## Ag2InAlSe4 (I-4)
DFT (PBEsol) results
a-axis length: 5.989 angstrom
c lattice constant: 11.45 angstrom

## tetragonal strontium titanium trioxide(100) slab (I4/mcm, #140), 11.0 Å thick layer
DFT (PBEsol) results
surface energy per unit area: 1.07 J m⁻²